Compound  Space group  System  Functional  Result
LaW2Ge2C  P4/mmm  -  PET-OMAD-S (machine-learned potential)  highest zone-center phonon frequency of the computed cell 728.4 1/cm
ordered MgSe0.5S0.5  P-4m2  4 + 4 superlattice  B1WC  calculated band gap 3.73 eV